## reaction Mo(PhMe)* + O* → Mo(cyclo[C(CH2)CHCHCHCHCH])* + OH* on Mo(110)
harmonic transition-state theory on RPBE//rev-vdW-DF2 results
remark: the barrier may be far too high, as the path may not begin at the reactant's lowest pose
lg(kf/s⁻¹) at 200 °C, site-normalised, unit coverages: -6.7
lg(kf/s⁻¹) at 300 °C, site-normalised, unit coverages: -3.3
lg(kf/s⁻¹) at 400 °C, site-normalised, unit coverages: -0.9
log₁₀(k_−1/s⁻¹), reverse step, per site with θ = 1 for each reacting adsorbate, T = 300 °C: 1.6

## CHC* → C2* + H* on Co/Si-terminated CoSi(100)
harmonic transition-state theory on RPBE//rev-vdW-DF2 results
log10 of the forward rate constant in s⁻¹ at 200 °C: 2.6
log10 of the forward rate constant in s⁻¹ at 300 °C: 4.4
log10 of the forward rate constant in s⁻¹ at 400 °C: 5.7
log₁₀(k_−1/s⁻¹), reverse step, per site with θ = 1 for each reacting adsorbate, T = 300 °C: 9.6

## H-transfer step from adsorbed CCHNHC to the Ni(111) surface, CCHNHC* → CCHNC* + H*
harmonic transition-state theory on RPBE//rev-vdW-DF2 results
log10 of the forward rate constant in s⁻¹ at 200 °C: -2.6
log10 of the forward rate constant in s⁻¹ at 300 °C: 0.2
log10 of the forward rate constant in s⁻¹ at 400 °C: 2.2
log₁₀(k_−1/s⁻¹), reverse step, per site with θ = 1 for each reacting adsorbate, T = 300 °C: -0.5

## H-transfer step from adsorbed CH3CHCHC to the Ru(10-15) surface, CH3CHCHC* → CH3CCHC* + H*
harmonic transition-state theory on rev-vdW-DF2 results
remark: this method missed its lab check on barriers
log10 of the forward rate constant in s⁻¹ at 200 °C: 11.3
log10 of the forward rate constant in s⁻¹ at 300 °C: 11.6
log10 of the forward rate constant in s⁻¹ at 400 °C: 11.8
log₁₀(k_−1/s⁻¹), reverse step, per site with θ = 1 for each reacting adsorbate, T = 300 °C: 7.2